Simulation summary

crystal	space group	theory	ε_s
ZrGeSi4N8	No. 12	GGA-PBEsol	30.5
GeSi2N4	No. 122	GGA-PBEsol	10.2